First-principles data

DFT-r2SCAN run on K2CoTlH6 (Fm-3m) finished: mass density = 4.42 g cm⁻³, E_hull (compound itself excluded from the hull) = 50 meV atom⁻¹, cohesive energy per atom = 2.42 eV/atom
r2SCAN+U run on rhombohedral Bi2 Fe1 Ni1 O6 (No. 146) finished: mass density = 8.44 g cm⁻³, E_hull (compound itself excluded from the hull) = 51 meV atom⁻¹
DFT-r2SCAN run on monoclinic N3 Ti1 V1 (No. 9) finished: mass density = 3.13 g cm⁻³, cohesive energy per atom = 5.85 eV/atom
r2SCAN+rVV10 run on tetragonal Ca3 In2 N3 (No. 139) finished: mass density = 4.66 g cm⁻³, cohesive energy per atom = 3.98 eV/atom, DOS at the Fermi level = 0.239 per eV per atom